Formula  Symmetry  System  Theory  Effective mass of electrons [m_0]  measured
Mg2InPN4  Pmn21  -  r2SCAN, without spin-orbit coupling, over all directions  0.31  -
rhombohedral MnNiTl₂O₆  R3, rhombohedral  -  r2SCAN+U, without spin-orbit coupling, over all directions  0.31  -
monoclinic hafnium pyroarsenate (HfAs₂O₇)  P2₁/c, monoclinic  -  DFT (r2SCAN)  0.58  -
Zn2BeSe2Br2  P-4m2  -  DFT (r2SCAN)  0.41  -
SrAg2GeS4  I-42m  -  r2SCAN, without spin-orbit coupling, over all directions  0.24  -
RuBeSi  Fdd2  -  HSE06 with spin-orbit coupling where it matters, over all directions  1.61  -
hexagonal CrTmS₃  P6₃22, hexagonal  -  r2SCAN, over all directions  1.76  -
monoclinic ZrThSe₆  Pm, monoclinic  carriers: electrons  HSE06 with spin-orbit coupling where it matters, over all directions  0.41  -
orthorhombic indium sesquiselenide (In₂Se₃)  Cmc2₁, orthorhombic  carriers: electrons  HSE06 with spin-orbit coupling where it matters, over all directions  0.38  In2Se3 (phase not stated): electron mass 0.24 m_e
tetragonal ZnB₂S₄  I4̄, tetragonal  -  r2SCAN+rVV10, without spin-orbit coupling, over all directions  0.57  -
monoclinic AlInZn₄MgO₈  Pm, monoclinic  -  r2SCAN, without spin-orbit coupling, over all directions  0.32  -
tetragonal KSbO₅H₄  P4/m, tetragonal  -  r2SCAN, without spin-orbit coupling, over all directions  0.43  -